| crystal | space group | method | volume [A^3/atom] |
|---|---|---|---|
| La2ZrTiGe2 | Immm | DFT-PBEsol | 23.3 |